ordered Cs0.2K0.8 (C2/m, #12), (010) surface, 14.7 Å film by PET-MAD-S 1.6 (machine-learned potential) -> surface formation energy 0.10 J m⁻²
NbWHf2O8 (Pm, #6) by LDA -> DOS within ~0.4 eV of EF 0.365 states/eV per atom